Calculations on CaBe3TeO7 [P63mc] with r2SCAN meta-GGA yield a total magnetic moment per atom of 0.00 μB/atom. With r2SCAN meta-GGA, we obtain for HoScHg(100) [Pnma] a work function of 2.75 eV.